Calculated properties

rhombohedral SnGe4Si9 [R3m], neutral H(i), supercell size: 42 atoms by HISS -> density of states within about 0.4 eV of the Fermi energy 0.072 states/eV per atom
monoclinic Sn6GeSi5 [Pm] by SG4 -> density of states within about 0.4 eV of the Fermi energy 0.095 states/eV per atom
hexagonal In2Pt4YCa [P-6m2], neutral Ca(i), supercell size: 32 atoms by HSE12s -> density of states within about 0.4 eV of the Fermi energy 0.380 states/eV per atom
triclinic Pd8V2As [P-1], Au(Pd) (next to 1 As), 1/24 substitution by DFT-r2SCAN -> density of states within about 0.4 eV of the Fermi energy 0.717 states/eV per atom
monoclinic Cu2Pd3 [C2/m] by MS1 -> density of states within about 0.4 eV of the Fermi energy 0.843 states/eV per atom
rhombohedral Al2TaTi4C3 [R3m], S(C) (site 3 of 3), 1/12 substitution by DFT-HSE06 -> density of states within about 0.4 eV of the Fermi energy 0.275 states/eV per atom
bcc V, Ni(V), 1/32 substitution by BEEF-vdW -> density of states within about 0.4 eV of the Fermi energy 1.571 states/eV per atom
tetragonal Pt2Rh4Sc2B [I4/mmm], neutral Rh(Pt), supercell size: 36 atoms by rev-vdW-DF2 -> density of states within about 0.4 eV of the Fermi energy 0.636 states/eV per atom